Calculations on EuGe2-type CaSi2 (space group P-3m1) (-2.25% biaxial strain in the (11-20) plane) with LDA (remark: doubtful) yield an energy relative to the unstrained cell of 8.365 meV/atom.
With PBE, we obtain for cubic Y$_4$Bi$_3$Sb (space group Pm-3m) (shear strain of +1.5% between the [110] and [001] directions) an energy relative to the unstrained cell of -0.065 meV/atom and a shear stress of 0.112 GPa.